Computed values

| Formula | System | Theory | Remark | Quadrupole coupling C_Q of ¹¹⁵In [MHz] |
|---|---|---|---|---|
| amorphous InGaZnO4 | In atom (bonded to 6 O; 3.92 Å from the defect) at an O vacancy holding one H (charge +1; as H on metal; the missing O was bonded to 1 In and 2 Ga; nearest metals Ga at 1.9 Å, Ga at 2.1 Å, In at 2.3 Å, Zn at 2.8 Å and Zn at 3.1 Å) | HSE06 on r2SCAN geometries | such values missed their lab check, which had only other elements; a learned potential made the glass; includes a lasting rearrangement of the glass; the sign means little, as η is near 1 | -132 |